First-principles data

At the HSE06+D3(BJ) level, C$_{7}$H$_{3}$ClN$_{2}$O$_{2}$ (space group P$\bar{1}$, #2) (at p = 3 GPa) shows a theoretical smallest direct gap of 3.775 eV.